First-principles data

* BiSbSeTe2, atomically thin sheet, cell parameters taken from InSbSeTe2: GGA-PBE (remark: doubtful) electron affinity 4.3 eV
* rocksalt TiN in No. 225, under uniaxial strain of +3% in the [001] direction, other dimensions fixed: GFN1-xTB (tight binding) (remark: without LO-TO splitting) top optical phonon 279 cm⁻¹
* In3Al3P5As in P3m1: MACE-MPA-0 (machine-learned potential) (remark: without LO-TO splitting) top optical phonon 420 cm⁻¹
* WSeTe in No. 187, -1.5% equibiaxial strain in (0001): r2SCAN+D3(BJ) (remark: without LO-TO splitting) top optical phonon 303 cm⁻¹
* W2SeTe3, sheet, +3% uniaxial strain in its plane, at right angles to a shortest lattice vector: HSE06@PBE computed band gap 1.5 eV
* VWO4 in No. 7: GGA-PBE volume 10 Å³ per atom
* 3C-SiC in F-43m, +0.75% uniaxial strain along [110]: GGA-PBEsol (remark: doubtful: the result may have an error that comes from the set-up or the analysis) mean electron mass 0.29 electron masses [experiment: unstrained SiC (3C, F-43m): electron mass = 0.32 m_e (conductivity)]
* Ga4Se3S in Pm: PBEsol+D3(BJ) computed band gap 0.9 eV
* CoNiGeSi in Pm, -2.4% uniaxial strain along [100]: GGA-PBE longest distance from Si to its first shell of neighbours 2.739 Å, mean transverse strain 1.151 %
* C3Si in No. 160: DFT-LDA computed smallest direct gap 3.053 eV
* CdSiAs2 in R3m: GGA-PBE density of states within about 0.2 eV of the Fermi level 0.290 states/eV per atom
* TaWRu in No. 38: GGA-PBEsol computed band gap 0.0 eV
* Pt2Co2GeSi3 in No. 6: revPBE density of states within about 0.2 eV of the Fermi level 0.271 states/eV per atom
* ordered PbS0.375Se0.625 in No. 12: HSE computed band gap 0.9 eV
* Mg2LaTaN4 in No. 119: PET-OMat-S (machine-learned potential) volume 13 Å³ per atom
* SrMnBi2 in No. 119, uniaxial [110] strain of +1.5%: GGA-PBEsol net moment 0.0 μB per atom
* Cu3Au5 in No. 139, uniaxial [110] strain of -1.6%: EAM (force field) energy relative to the unstrained cell 0.778 meV/atom, uniaxial stress, positive in tension -1.065 GPa
* Ruddlesden-Popper Sr2ZrO4 in I4/mmm, -2.4% uniaxial strain along [001], other dimensions held: GGA-PBEsol (remark: doubtful) hole mass (harmonic mean over directions) 1.504 m_e
* CrB in Cmcm, -2% uniaxial strain along [010]: WC density of states within about 0.2 eV of the Fermi level 0.670 states/eV per atom, mean Fermi velocity 3.395 10⁵ m/s
* ordered WS0.5Se1.5 in No. 164, ordered, space group P-3m1, 5% unlike pairs: PBE0 computed band gap 1.8 eV
* MnFe2Ru2Ni7 in Pmmm: MACE-MPA-0 (machine-learned potential) (remark: without LO-TO splitting) top optical phonon 256 cm⁻¹
* MoSSe, atomically thin sheet: GGA-PBE (remark: doubtful) ionization potential 6.0 eV
* 4H-ZnS: PET-OMat-S (machine-learned potential) energy relative to the P3m1 structure 0.67 meV/atom
* InB2AlP4 in Amm2, -1% uniaxial strain along [001]: GGA-PBE volume 17 Å³ per atom
* ZrSi5N8 in No. 166: GFN1-xTB (tight binding) lowest optical phonon at the zone centre (negative if imaginary) 154.3 cm⁻¹
* Ga4TeSe3 in P3m1: r2SCAN+rVV10 hole mass (harmonic mean over directions) 0.208 m_e
* MnPtNi2 in No. 25, -2% equibiaxial strain in (001): GGA-PBEsol density of states within about 0.2 eV of the Fermi level 1.129 states/eV per atom, mean Fermi velocity 2.312 10⁵ m/s, spin polarisation near the Fermi level -0.05 %, largest spin moment on one atom 3.289 μB, energy relative to the unstrained cell 9.795 meV/atom, mean in-plane stress, positive in tension -6.443 GPa
* TlScF4 in No. 123, uniaxial [001] strain of +2%: DFT-LDA computed smallest direct gap 4.221 eV
* RhCu2Al3 in Fmm2: MACE-MPA-0 (machine-learned potential) energy of formation -0.3 eV per atom
* ordered Ta0.5Nb0.5Ru in No. 123, -3.6% equibiaxial strain in (001): LAK mean in-plane stress, positive in tension -13.94 GPa
* GdYBr6, atomically thin sheet, biaxial strain ε∥ = -1%: GGA-PBE ionization potential 7.5 eV
* Gd4Ni2Sn5 in No. 12: PBE+U energy of formation -0.6 eV per atom